monoclinic P21/c Hf₀.₅Zr₀.₅O₂ co-doped with Y (6.25%) and Ta (6.25%) on the cation sublattice, clamped to the polar phase's (001) plane at +2% biaxial strain, in its own lowest orientation, one quasi-random Hf14Zr14Y2Ta2O64 cell; r²SCAN+rVV10 (remark: not checked against measurements); average clamped static dielectric constant 18.9; strain-clamped static permittivity along the film normal, with both the long axis and the twofold axis in the plane of the film 21.6; average ion-clamped dielectric constant ε∞ 4.71; lowest principal clamped static permittivity ε^S 15.7; intermediate principal static dielectric constant at constant strain 19.3; largest principal static dielectric constant at fixed strain 21.7
zinc indium gallium oxide (ZnInGaO₄) (R3m), As dopant on an In site, ordered model, charge +2, no free-carrier scattering, averaged over directions; PBEsol (partly with r²SCAN force constants) + T-matrix and Boltzmann transport (remark: the same calculation in r2SCAN missed its lab check on dopants that give free carriers; the defect's scattering is probably a little low; the real, disordered material conducts heat much less well); κph (T = 300 K, n_def = 1 × 10¹⁷ cm⁻³) 23.2 W m⁻¹ K⁻¹; lattice component of the thermal conductivity at room temperature with 1 × 10¹⁸ defects per cm³ 23.2 W m⁻¹ K⁻¹; lattice thermal conductivity at room temperature for a defect concentration of 1 × 10¹⁹ cm⁻³ 22.8 W m⁻¹ K⁻¹; κL at room temperature with 1 × 10²⁰ defects/cm³ 20.1 W m⁻¹ K⁻¹; phononic thermal conductivity at room temperature with 1 × 10²¹ defects per cubic centimetre 12.7 W m⁻¹ K⁻¹
clean (0001) facet of Ru, reaction Ru(tmm)(CO)3 → C7H5O3Ru* + H* (by C-H scission; Ru(tmm)(CO)3 = tricarbonyl(trimethylenemethane)ruthenium) at a full inhibitor layer of pivalic acid (bound by tBuCOOH → C5H9O2* + ½ H2; 3.8 per nm²), less one molecule per cell,, 1.57 nm² cell, gas at 10 Pa; transition-state theory on rev-vdW-DF2//r²SCAN+rVV10 (remark: not checked against measurements; from a constrained structure, not a true saddle; the inhibitors move aside, over an unknown barrier; the top may be a constrained point on the way into the layer; with estimated vibrations); Arrhenius activation energy Ea with the adsorbed state as initial state, T = 250 °C 0.64 eV; log10 of the rate constant from the adsorbed state in s⁻¹ at 250 °C 5.9; log10 of the rate constant of the reverse reaction in s⁻¹ at 250 °C 4.3; log10 of the reactive uptake coefficient at 250 °C -8.6
the gas-phase reaction H2O + SiCl(OSiH3)3 → HCl + Si(OH)(OSiH3)3, second reactant: a molecular model of a chloride; surface modeled: silica; PBE0-D3(BJ)//ωB97X-D3(BJ) (remark: not checked against measurements); ΔH‡ (298 K, singlet path, vs. separated reactants) 65.1 kJ/mol
the gas-phase dissociative ionization e⁻ + IrHF2 → IrHF⁺ + F + 2 e⁻; CCSD(T)//ωB97X-D3(BJ) (remark: not checked against measurements); 0 K thermochemical threshold energy 14.16 eV
(2×1)-reconstructed Si₀.₅Ge₀.₅(100) surface with each dimer atom capped by a single H, band of the rock of CH3 bonded to Si (the highest in wavenumber of 3 such; 3 modes per cell) at the reacting site after the step Si-H* + SiMe3(NMe2) → Si-SiMe3* + HNMe2, 1.2 nm² cell; r²SCAN+rVV10 (remark: one random arrangement of the alloy; the product may have lower forms); intensity-weighted centroid of the harmonic frequencies 847 1/cm; harmonic wavenumber with deuterium substituted for hydrogen 709 1/cm
α-quartz SiO₂ (P3₂21), P dopant on a Si site, net spin 0 μB at charge +1 and 1 μB at charge 0; HSE06 (remark: one charge is never the lowest (negative U); such barriers missed their lab check, and real ones can be far lower); classical hole trapping barrier from configuration-coordinate potential energy curves, defect charge 0 before capture 1.01 eV
C (Fd3̄m), substitutional Tc impurity, in its lowest form at each charge; HSE06; relaxation volume of the defect with charge -1, electron chemical potential at the VBM 13.1 Å^3; relaxation volume for q = -1, EF at the CBM 12.3 Å^3; biaxial strain coefficient of the formation energy ((001) plane, tensile strain positive) in charge state -1, Fermi energy at the valence-band maximum -678 meV/%; strain coefficient of the formation energy for uniaxial stress along [110], tension positive, charge state q = -1, EF = VBM -336 meV/%
TaH2 (Fm-3m), r2SCAN structure; r²SCAN + spin-orbit coupling; Sharvin conductance per unit area through the (001) plane 1.02 ×10¹⁵ S/m²; Sharvin conductance per unit area through the (110) plane 0.985 ×10¹⁵ S/m²; Sharvin conductance per unit area through the (111) plane 0.994 ×10¹⁵ S/m²
Mo substituting for Ni at the Σ3 (111)[11̄0] symmetric tilt grain boundary in NiAl with the CsCl structure, substituting for Ni 1.2 Å from the boundary plane, one solute atom per 0.57 nm²; r2SCAN (remark: not checked against measurements); E_seg vs. substitutional solute in bulk NiAl (E_seg < 0: segregation favored) 0.43 eV
antipolar o-Hf₀.₅Zr₀.₅O₂ (Pbca) doped with 6.25 cat.% Gd and with F on 3.12% of the anion sites, stress-free, one quasi-random Hf15Zr15Gd2O62F2 cell; HSE06 on r²SCAN+rVV10 geometries (remark: not checked against measurements; 4f levels left out); highest occupied state relative to that of the ferroelectric Pca2_1 phase (anion alignment) -0.11 eV; lowest unoccupied level relative to that of the polar Pca21 phase, aligned at the anions -0.16 eV
splitting of chemisorbed TiHI₃ into adsorbed TiI₃ and a hydrogen adatom on Al-terminated Al₃Ti(110); RPBE//rev-vdW-DF2 (remark: this method puts whole depositions too far uphill); energy of reaction with all species adsorbed separately 0.31 eV
magnesium-doped tetragonal Hf₀.₅Zr₀.₅O₂ (space group P42/nmc) with Mg on 9.38% of its cation sites and compensating vacancies on 4.69% of its O sites, stress-free, one quasi-random Zr15Hf14Mg3O61 cell; r²SCAN+rVV10; density 7.796 g/cc; effective polar phonon wavenumber 244 1/cm
rutile SnO₂ (P4₂/mnm), As dopant on a Sn site, charge +1, no free-carrier scattering, 1e20 defects/cm³; PBEsol (partly with r²SCAN force constants) + T-matrix and Boltzmann transport (remark: the same calculation in r2SCAN missed its lab check on dopants that give free carriers; the defect's scattering is probably a little low); in-plane (⊥ c) lattice thermal conductivity at room temperature 28.7 W m⁻¹ K⁻¹; c-axis lattice thermal conductivity κL at room temperature 41.6 W m⁻¹ K⁻¹
the aqueous cleavage of the Si-O bond of SiF2-O in the ring SiF2O(SiH2O) (a cluster model of strained SiO2) by HF, 3 further explicit waters, etchant at 1 mol/L, associative path; PBE0-D3(BJ)/SMD//B3LYP-D4 (remark: this method missed its lab check); relative Gibbs energy of the pre-reactive complex (25 °C, separated reactants as zero) 29.8 kJ/mol; Gibbs energy change from the separated reactants to the first intermediate (adduct) at 25 °C -30.2 kJ/mol; G(TS2) − G(separated reactants) at 25 °C (TS2: Si–F formation + 2 H transfers) 15.1 kJ/mol; G(INT2, adduct) − G(separated reactants) at 25 °C -39.9 kJ/mol; Gibbs free energy change for forming the third intermediate (adduct) from the isolated reactants at 25 °C -48.0 kJ/mol; free energy of the third transition state (Si-O bond breaking) with respect to the isolated reactants at 25 °C -37.2 kJ/mol
amorphous form of Ga₂O₃, O atom (bonded to 3 Ga; 2.88 Å from the defect) at interstitial H (charge -1; as H on metal; nearest metals Ga at 1.5 Å, Ga at 2.7 Å, Ga at 2.9 Å, Ga at 3.1 Å and Ga at 3.4 Å); LAK on r²SCAN geometries (remark: such values missed their lab check; a learned potential made the glass; usually not the lowest form at this charge); ¹⁷O quadrupolar coupling constant C_Q 4.70 MHz
clean (110) facet of W, imidazole adsorbed, 1.13 nm² cell, gas at 10 Pa; transition-state theory on optB88-vdW//r²SCAN+rVV10 (remark: not checked against measurements); common logarithm of the fraction of sites occupied by the intact molecule at equilibrium at 250 °C, disregarding reactions 0.0
vacancy-compensated Sr-doped Pca2₁ HfO₂, Sr on 3.12% of cation sites and vacancies on 1.56% of O sites, (001) film at +1% biaxial strain, one quasi-random Hf31SrO63 cell; r²SCAN+rVV10; volume per cation 33.83 Å^3; ⟨δ_polar⟩ of the anions from fluorite sites 0.272 Å; mean in-plane stress (tensile positive) 4.4 GPa
insertion reaction SnCl₄ + SiCl₂ → Sn(SiCl₃)Cl₃ in the gas phase; ωB97M-V//ωB97X-D3(BJ) (remark: this method missed its lab check on activation energies); ΔH‡ (298 K, singlet path, vs. separated reactants) 0.9 kJ/mol
gaseous BCl(OiPr), name: chloro(isopropoxo)boron; ωB97M-V//ωB97X-D3(BJ); cation relaxation energy (E_relaxed − E_neutral geometry) -1.88 eV; energy change of the anion on relaxation from the neutral geometry (anion consists of weakly bound fragments) -0.81 eV
a-Al₂O₃ (7.2 OH/nm²), Mo(CO)6 adsorbed on a full inhibitor layer of 1,2,4-triazole (bound by triazole + OH* → C2H2N3* + H2O; 2.7 per nm²), less one molecule per cell,, 1.11 nm² cell, gas at 10 Pa; transition-state theory on rev-vdW-DF2//r²SCAN+rVV10 (remark: not checked against measurements; one patch of a glass that a learned potential made; the slab has a lower form; with estimated vibrations); common logarithm of the fraction of sites occupied by the intact molecule at equilibrium at 250 °C, disregarding reactions -8.8
amorphous mixed oxide of indium, gallium and zinc in the atomic proportions 4:1:1, In atom (bonded to 5 O; 3.44 Å from the defect) at an O vacancy holding one H (charge -1; as H on metal; the missing O was bonded to 2 In and 1 Ga; nearest metals In at 1.7 Å, In at 1.8 Å, In at 2.1 Å, In at 3.0 Å and In at 3.6 Å); r2SCAN (remark: not checked against measurements; a learned potential made the glass; it may ionize in a larger cell; metals trap two of the electrons, and in HSE06 such forms are almost never as stable as charge +1; without the cell's charged background, about 0.2 eV higher per unit of positive charge; with the core hole its sign may differ); In 1s BE shift (initial state only) vs. mean In BE of the defect-free film -0.02 eV; defect-induced initial-state shift in the In 1s binding energy of the same atom -0.15 eV
peroxide defect formed by hole self-trapping (charge state +2) in a-In₂O₃, on atoms within a few Å of an O site at the top of the valence band, originally bonded to In at 2.06 Å, In at 2.15 Å, In at 2.17 Å, Fermi level at the conduction band minimum, against the perfect film; DD-PBE0 (remark: a learned potential made the glass; not checked against measurements, and a related check on crystals missed; one site in one model); energy required to form the defect in charge state +2 2.37 eV
reaction Al(C2H5)(Cp)* → Al(C2H5)* + (Cp)* on Al/Co-terminated CoAl(110); r²SCAN+rVV10//rev-vdW-DF2 (remark: this method puts whole depositions too far uphill; the slab's lower magnetic state isn't used); energy of reaction with all species adsorbed separately 0.25 eV